DFT results

## triclinic PtCu2Ni4 (P-1)
r2SCAN results
magnetic moment: 0.41 μB/atom

## Y2Cu3InGa4 (P-4m2), neutral In-on-Y antisite, 30-atom cell, from the pure elements
MACE-MPA-0 (machine-learned potential) results
energy of formation: 2.76 eV

## cubic Li2PtAl (F-43m), neutral Li on the Al site (LiAl), cell size N_atoms = 64
r2SCAN results
remark: doubtful
mean density of states in a window of roughly ±0.4 eV centred on E_F: 0.327 states/eV per atom

## hexagonal BaCaNi4Ge2 (P-6m2), Cu on the Ni site (CuNi) (6-fold site), site fraction 1/16
PET-OMat-S (machine-learned potential) results
substitution energy: 0.26 eV

## cubic ordered Hf0.5Zr0.5Ir2 (F-43m)
optB88-vdW results
enthalpy of formation: -0.69 eV atom⁻¹

## tetragonal HfSc3Ge4Sb4 (I4mm)
TM results
calculated band gap: 0.00 eV

## Cd3HgSe2Te2 (Amm2), neutral Se-on-Hg antisite, 32-atom cell, from the pure elements
HSE06 results
energy of formation: 1.89 eV

## CuAgZnSiTe4 (C2)
HSE06 results
calculated band gap: 0.99 eV